Simulation summary

Crystal; Case; Functional; Remark; Result
amorphous Al2O3 surface bearing 7.2 OH groups per nm²; "reaction O-H* + Mo(NtBu)2(NMe2)2 → O-Mo(NtBu)2(NMe2)* + HNMe2 (Mo(NtBu)2(NMe2)2 = bis(tert-butylimido)bis(dimethylamido)molybdenum) at a full inhibitor layer of (dimethylamino)trimethylsilane (bound by SiMe3(NMe2) + H* → SiC3H9* + C2H7N; 2.7 per nm²), slab cell with a surface area of 1.11 nm²"; r²SCAN+rVV10; "one patch of a glass that a learned potential made; the slab has a lower form"; "reacting H···N separation at the transition state 1.38 angstrom; reacting Mo···O separation at the transition state 2.44 angstrom; reacting O···H separation at the transition state 1.11 angstrom; reacting Mo···N separation at the transition state 2.26 angstrom"
amorphous Si3N4 with 4.3 NH2 and 4.3 NH per 100 Å² of surface; "reaction [C4H10N]H* + Hf(NMe2)4 → [C4H10N]Hf(NMe2)3* + HNMe2 (Hf(NMe2)4 = tetrakis(dimethylamido)hafnium) at a full inhibitor layer of butylamine (bound by BuNH2 → C4H11N*; 1.7 per nm²), slab cell with a surface area of 1.16 nm²"; r²SCAN+rVV10; "an unconfirmed saddle; one patch of a glass that a learned potential made; other bonds change too; the slab has a lower form"; "d_short(H-N) of the reacting pairs at the TS 1.28 angstrom; reacting H-N distance at the transition state (longer of two) 1.33 angstrom; d_short(Hf-N) of the reacting pairs at the TS 2.28 angstrom; reacting Hf-N distance at the transition state (longer of two) 2.32 angstrom"
amorphous SiO2 surface bearing 4.1 OH groups per nm²; "reaction O-H* + Hf(NMe2)4 → O-Hf(NMe2)3* + HNMe2 (Hf(NMe2)4 = tetrakis(dimethylamido)hafnium) at a full inhibitor layer of 1,2,4-triazole (bound by triazole + OH* → C2H2N3* + H2O; 3.4 per nm²), slab cell with a surface area of 1.45 nm²"; r²SCAN+rVV10; "an unconfirmed saddle; one patch of a glass that a learned potential made; the slab has a lower form"; "reacting H···N separation at the transition state 2.24 angstrom; reacting Hf···O separation at the transition state 3.86 angstrom; reacting O···H separation at the transition state 0.98 angstrom; reacting Hf···N separation at the transition state 2.17 angstrom"
bare molybdenum(110); "reaction [C6H5N]H* + SiH2(NEt2)2 → [C6H5N]SiH2(NEt2)* + HNEt2 (SiH2(NEt2)2 = bis(diethylamino)silane) at a full inhibitor layer of aniline (bound by aniline → C6H6N* + ½ H2; 2.6 per nm²), slab cell with a surface area of 1.54 nm²"; r²SCAN+rVV10; an unconfirmed saddle; "d_short(H-N) of the reacting pairs at the TS 1.05 angstrom; reacting H-N distance at the transition state (longer of two) 1.94 angstrom; d_short(Si-N) of the reacting pairs at the TS 1.89 angstrom; reacting Si-N distance at the transition state (longer of two) 2.70 angstrom"
amorphous Ta2O5 with 4.7 OH per nm²; "reaction O-H* + Hf(NMe2)4 → O-Hf(NMe2)3* + HNMe2 (Hf(NMe2)4 = tetrakis(dimethylamido)hafnium) at a full inhibitor layer of trimethoxy(propyl)silane (bound by Si(nPr)(OMe)3 + H* → SiC5H13O2* + CH4O; 1.6 per nm²), 1.27 nm² cell"; r²SCAN+rVV10; "one patch of a glass that a learned potential made; other bonds change too; the slab has a lower form"; "reacting H···N separation at the transition state 1.46 angstrom; reacting Hf···O separation at the transition state 2.16 angstrom; reacting O···H separation at the transition state 1.13 angstrom; reacting Hf···N separation at the transition state 2.22 angstrom"
clean TiN(100) surface; "reaction RuCp2 → C10H9Ru* + H* (by C-H scission, with the H going to the surface's N; RuCp2 = bis(cyclopentadienyl)ruthenium) at a full inhibitor layer of trimethoxy(propyl)silane (bound by Si(nPr)(OMe)3 → SiC5H13O2* + CH3O*; 1.7 per nm²), slab cell with a surface area of 1.78 nm²"; r²SCAN+rVV10; -; "reacting H···N separation at the transition state 1.24 angstrom; reacting C···H separation at the transition state 1.71 angstrom; reacting C···Ti separation at the transition state 2.46 angstrom"
amorphous HfO2 surface bearing 6.7 OH groups per nm²; "reaction O-H* + Hf(NMe2)4 → O-Hf(NMe2)3* + HNMe2 (Hf(NMe2)4 = tetrakis(dimethylamido)hafnium) at a full inhibitor layer of aniline (bound by aniline + OH* → C6H6N* + H2O; 4.2 per nm²), slab cell with a surface area of 1.19 nm²"; r²SCAN+rVV10; "a surface atom is drawn up, over an unknown barrier; an unconfirmed saddle; one patch of a glass that a learned potential made"; "reacting H···N separation at the transition state 1.64 angstrom; reacting Hf···O separation at the transition state 2.65 angstrom; reacting O···H separation at the transition state 1.05 angstrom; reacting Hf···N separation at the transition state 2.18 angstrom"
wurtzite CoO(0001) with 5.7 bridging OH per nm² (a model of cobalt's native oxide); "reaction O-H* + Hf(NMe2)4 → O-Hf(NMe2)3* + HNMe2 (Hf(NMe2)4 = tetrakis(dimethylamido)hafnium) at a full inhibitor layer of aniline (bound by aniline + OH* → C6H6N* + H2O; 3.6 per nm²), 1.40 nm² cell"; r²SCAN+rVV10; -; "reacting H···N separation at the transition state 2.23 angstrom; reacting Hf···O separation at the transition state 2.59 angstrom; TS O–H distance (reacting, shortest of 3) 0.97 angstrom; reacting oxygen–hydrogen distance at the transition state, longest of 3 3.05 angstrom; reacting Hf···N separation at the transition state 2.09 angstrom"
Cu2O(100) surface bearing 5.6 bridging OH groups per nm², representing the native oxide of copper; "reaction O-H* + Hf(NMe2)4 → O-Hf(NMe2)3* + HNMe2 (Hf(NMe2)4 = tetrakis(dimethylamido)hafnium) at a full inhibitor layer of acetylacetone (enol) (bound by Hacac + OH* → C5H7O2* + H2O; 2.8 per nm²), slab cell with a surface area of 1.43 nm²"; r²SCAN+rVV10; -; "reacting H···N separation at the transition state 1.37 angstrom; reacting Hf···O separation at the transition state 2.15 angstrom; reacting O···H separation at the transition state 1.16 angstrom; reacting Hf···N separation at the transition state 2.31 angstrom"
bare ruthenium(0001); "reaction [C6H5N]H* + HfCp(NMe2)3 → [C6H5N]Hf(C5H5)(NMe2)2* + HNMe2 (HfCp(NMe2)3 = (cyclopentadienyl)tris(dimethylamido)hafnium) at a full inhibitor layer of aniline (bound by aniline → C6H6N* + ½ H2; 1.9 per nm²), slab cell with a surface area of 1.57 nm²"; r²SCAN+rVV10; -; "d_short(H-N) of the reacting pairs at the TS 1.29 angstrom; reacting H-N distance at the transition state (longer of two) 1.33 angstrom; d_short(Hf-N) of the reacting pairs at the TS 2.28 angstrom; reacting Hf-N distance at the transition state (longer of two) 2.55 angstrom"
disordered RuO2 layer on Ru(0001), with 3.8 OH per nm² (a model of ruthenium's native oxide); "reaction O-H* + Hf(NMe2)4 → O-Hf(NMe2)3* + HNMe2 (Hf(NMe2)4 = tetrakis(dimethylamido)hafnium) at a full inhibitor layer of aniline (bound by aniline + OH* → C6H6N* + H2O; 3.8 per nm²), less one molecule per cell,, slab cell with a surface area of 1.57 nm²"; r²SCAN+rVV10; "its electronic state is in doubt; one patch of a glass that a learned potential made"; "reacting H···N separation at the transition state 1.38 angstrom; reacting Hf···O separation at the transition state 2.10 angstrom; reacting O···H separation at the transition state 1.17 angstrom; reacting Hf···N separation at the transition state 2.26 angstrom"
clean C54-TiSi2(001) surface; "reaction [C6H5N]H* + Hf(NMe2)4 → [C6H5N]Hf(NMe2)3* + HNMe2 (Hf(NMe2)4 = tetrakis(dimethylamido)hafnium) at a full inhibitor layer of aniline (bound by aniline → C6H6N* + H*; 4.5 per nm²), less one molecule per cell,, slab cell with a surface area of 1.57 nm²"; r²SCAN+rVV10; the slab has a lower form; "d_short(H-N) of the reacting pairs at the TS 1.27 angstrom; reacting H-N distance at the transition state (longer of two) 1.32 angstrom; d_short(Hf-N) of the reacting pairs at the TS 2.20 angstrom; reacting Hf-N distance at the transition state (longer of two) 3.76 angstrom"